DFT results

[r²SCAN] La2TaIr3Si4 [P-4m2]: mean Bader basin volume (La) = 19.8 Å³, mean Bader basin volume (Ta) = 16.0 Å³, mean Bader basin volume (Ir) = 24.1 Å³, mean Bader basin volume (Si) = 13.8 Å³
[r2SCAN+rVV10] ScI2 [P63mc]: mean Bader basin volume (Sc) = 12.7 Å³, mean Bader basin volume (I) = 43.2 Å³
[r²SCAN] Y2PdIn3 [Pmm2]: mean Bader basin volume (Y) = 17.3 Å³, mean Bader basin volume (Pd) = 25.6 Å³, mean Bader basin volume (In) = 27.8 Å³
[r²SCAN] BaZrV2O8 [C2/m]: mean Bader basin volume (Ba) = 26.0 Å³, mean Bader basin volume (Zr) = 10.1 Å³, mean Bader basin volume (V) = 7.7 Å³, mean Bader basin volume (O) = 17.6 Å³
[r²SCAN] Sc3Mg2Cu2 [Cmmm]: mean Bader basin volume (Sc) = 16.2 Å³, mean Bader basin volume (Mg) = 22.1 Å³, mean Bader basin volume (Cu) = 23.5 Å³
[r²SCAN] PdPt6Sn [P4/mmm]: mean Bader basin volume (Pd) = 13.9 Å³, mean Bader basin volume (Pt) = 16.5 Å³, mean Bader basin volume (Sn) = 13.0 Å³
[r²SCAN] TiW [Fd-3m]: mean Bader basin volume (Ti) = 10.6 Å³, mean Bader basin volume (W) = 21.7 Å³
[r²SCAN] Sr2ScPt3Ge4 [P-4m2]: mean Bader basin volume (Sr) = 18.1 Å³, mean Bader basin volume (Sc) = 11.8 Å³, mean Bader basin volume (Pt) = 26.0 Å³, mean Bader basin volume (Ge) = 19.8 Å³
[r2SCAN+rVV10] HgSn2Br4 [Cc]: mean Bader basin volume (Hg) = 33.8 Å³, mean Bader basin volume (Sn) = 24.8 Å³, mean Bader basin volume (Br) = 37.5 Å³
[r²SCAN] LiAlSeS [Cc]: mean Bader basin volume (Li) = 3.8 Å³, mean Bader basin volume (Al) = 5.7 Å³, mean Bader basin volume (Se) = 40.1 Å³, mean Bader basin volume (S) = 36.2 Å³
[r²SCAN] Zr3Ni2Zn3 [P-62m]: mean Bader basin volume (Zr) = 14.7 Å³, mean Bader basin volume (Ni) = 17.1 Å³, mean Bader basin volume (Zn) = 18.5 Å³
[r²SCAN] Ac6UO12 [R-3]: mean Bader basin volume (Ac) = 22.6 Å³, mean Bader basin volume (U) = 14.9 Å³, mean Bader basin volume (O) = 16.5 Å³
[r²SCAN] RbMgSn [C2/m]: mean Bader basin volume (Rb) = 34.9 Å³, mean Bader basin volume (Mg) = 9.3 Å³, mean Bader basin volume (Sn) = 63.7 Å³
[r2SCAN+U+rVV10] MnC2O4·2H2O [C2/c]: mean Bader basin volume (Mn) = 10.6 Å³, mean Bader basin volume (H) = 1.7 Å³, mean Bader basin volume (C) = 4.9 Å³, mean Bader basin volume (O) = 15.7 Å³
[r²SCAN] Ni2RuRh2 [P-3m1]: mean Bader basin volume (Ni) = 11.4 Å³, mean Bader basin volume (Ru) = 13.0 Å³, mean Bader basin volume (Rh) = 13.7 Å³
[r2SCAN+rVV10] Pd3AuTe6 [R3]: mean Bader basin volume (Pd) = 18.6 Å³, mean Bader basin volume (Au) = 22.6 Å³, mean Bader basin volume (Te) = 29.1 Å³
[r²SCAN] KPtTeO6 [P312]: mean Bader basin volume (K) = 20.8 Å³, mean Bader basin volume (Pt) = 12.2 Å³, mean Bader basin volume (Te) = 9.0 Å³, mean Bader basin volume (O) = 15.6 Å³
[r²SCAN] Y2Au3Ga6 [P-62m]: mean Bader basin volume (Y) = 16.5 Å³, mean Bader basin volume (Au) = 26.8 Å³, mean Bader basin volume (Ga) = 17.1 Å³
[r²SCAN] Pd12CuIn3 [P4/mmm]: mean Bader basin volume (Pd) = 16.1 Å³, mean Bader basin volume (Cu) = 11.4 Å³, mean Bader basin volume (In) = 14.5 Å³
[r²SCAN] L12 Mg3In [Pm-3m]: mean Bader basin volume (Mg) = 11.0 Å³, mean Bader basin volume (In) = 56.0 Å³
[r²SCAN] CaPtGe [P21/c]: mean Bader basin volume (Ca) = 13.8 Å³, mean Bader basin volume (Pt) = 27.8 Å³, mean Bader basin volume (Ge) = 20.7 Å³
[r²SCAN] CuNi3Se6 [R3]: mean Bader basin volume (Cu) = 11.6 Å³, mean Bader basin volume (Ni) = 10.8 Å³, mean Bader basin volume (Se) = 22.1 Å³
[r²SCAN] Sr2Zn3 [Cmcm]: mean Bader basin volume (Sr) = 22.9 Å³, mean Bader basin volume (Zn) = 30.9 Å³
[r²SCAN] Y3Au2Ga4 [C2/m]: mean Bader basin volume (Y) = 15.7 Å³, mean Bader basin volume (Au) = 28.3 Å³, mean Bader basin volume (Ga) = 20.5 Å³